Formula, Space group, System, Theory, Remark, Result
Al7BN8, Cm, "Y on Al's site, an ordered alloy, on the 4b site with 4 N neighbours at a mean 1.90 Å", HSE06, -, "distance from the Y atom to its nearest neighbour, N (charge -2) 2.17 Å; displacement of the Y atom from the lattice site (charge -2) 0.13 Å"
methylated amorphous SiO2 with 2.8 Si-CH3/nm² and 1.4 OH/nm² (model of SiOCH), -, "reaction benzaldehyde → C7H6O(CH3)* (in which the surface's Si-C bond parts, with what it took from the surface in brackets), cell footprint 1.45 nm², gas pressure set to 10 Pa", transition-state theory on optB88-vdW//r2SCAN+rVV10, "r2SCAN+rVV10 missed its lab check on sticking probabilities; a lower, reacted state exists; one patch of a glass that a learned potential made; the slab may have a lower form; with estimated vibrations", "log10 of the net rate per site in s⁻¹, ignoring competing reactions (150 °C) -26.5; log10 of the net rate per site in s⁻¹, ignoring competing reactions (250 °C) -21.7; log10 of the net rate per site in s⁻¹, ignoring competing reactions (350 °C) -18.4; log10 of the net rate per site in s⁻¹, ignoring competing reactions (450 °C) -16.0"